C1 F5 La3 (space group C2/c)
functional: DFT (r2SCAN)
E_hull: 0.0 meV atom⁻¹
atomization energy per atom: 6.08 eV atom⁻¹
calculated density: 5.62 g/cm3

Ge2 Sb2 Y5 (space group Cmce)
functional: r²SCAN+rVV10
Y 4d orbital occupancy per atom: 2.0
mean energy of the filled yttrium 4d states measured from the Fermi level: -2.53 eV
Ge 4s orbital occupancy per atom: 1.4
mean energy of the filled germanium 4s states measured from the Fermi level: -8.59 eV
Ge 4p orbital occupancy per atom: 3.2
mean energy of the filled germanium 4p states measured from the Fermi level: -2.40 eV

Zr4SnC2 (space group Cmcm)
functional: DFT (r2SCAN)
mean interband ε″ (800–2500 nm): 26

O1 Zr2 (space group P312)
functional: DFT (r2SCAN)
plasma energy ħω_p: 2.11 eV
rms Fermi velocity ⟨v_F²⟩^(1/2): 2.54 ×10⁵ m/s
λ × ρ_0: 32.8 ×10⁻¹⁶ Ω m²
minimum unscreened plasma frequency: 1.36 eV
ħω_p (max): 3.10 eV
ρ × λ (best axis): 16.8 ×10⁻¹⁶ Ω m²

BaCa4Se5 (space group C2/m)
functional: r²SCAN+rVV10
electron effective mass along [010]: 0.36 m₀
effective electron mass at 2° to the [101̄] direction: 0.37 m₀
effective electron mass at 21° to the [101] direction: 0.56 m₀

antiferroelectric lead magnesium tungstate
functional: DFT (r2SCAN)
rigidity modulus: 58.6 GPa
Young's modulus of elasticity: 147 GPa
Poisson ratio: 0.25
calculated density: 9.14 g/cm3
incompressibility K: 95.6 GPa
universal anisotropy factor A_U: 0.29
experimental value: Pb2MgWO6 (C2221): density = 9190 kg/m³, or 9.19 g/cm³

C₈H₁₂N₂O₂ (space group P2₁/c)
functional: r²SCAN+rVV10
a-axis hole mass m_h,a: 1.9 m₀

Cl6 Cs1 Li1 Mn1 (space group P312)
functional: r²SCAN+U+rVV10
m* of holes parallel to the (001) plane: 4.8 m₀
m_h* along c: 41 m₀

NbCoP (space group Pnma)
functional: DFT (r2SCAN)
second-order elastic constant C44: 148 GPa
second-order elastic constant C55: 132 GPa
second-order elastic constant C66: 155 GPa

Br2 O1 S1 (space group Pca2₁)
functional: r²SCAN+SOC
spin-orbit-induced spin splitting in the valence band: 0.00 meV
energy separation of the spin-split conduction bands: 2 meV

reznitskyite (CaMgVO₄F)
functional: DFT (r2SCAN)
remark: elastically unstable
calculated density: 3.34 g/cm3

Au6 Cu1 (space group R3̄m)
functional: DFT (r2SCAN)
Cu–Au nearest-neighbor distance: 2.73 angstrom
minimum Au–Au interatomic distance: 2.74 angstrom

Ru2 Ta3 W1 (space group Imma)
functional: DFT (r2SCAN)
imaginary part of the interband dielectric function at 3 eV: 25
imaginary part of the interband dielectric function at 5 eV: 16

Ba2 N3 U1 (space group Cmme)
functional: r²SCAN shifted to the HSE06 gap
long-wavelength refractive index: 2.95
high-frequency relative permittivity: 8.73
index of refraction n for 589 nm light: 2.73
birefringence in the long-wavelength limit: 0.341
birefringence value (Δn) at λ = 589 nm: 0.217
absorption threshold for vertical transitions at α = 1 μm⁻¹: 1.10 eV

B1 Cu2 H2 Li1 O10 P2 (space group P2₁2₁2₁)
functional: DFT (r2SCAN)
net magnetization: 0.00 Bohr magnetons per atom

C₄H₄N₂O₃ (space group P2₁/c)
functional: r²SCAN+rVV10
electron effective mass at 2° from the a axis: 1.5 m₀
conduction-band effective mass at 2° from the normal to the (001) plane: 9.4 m₀
electron effective mass along [010]: 17 m₀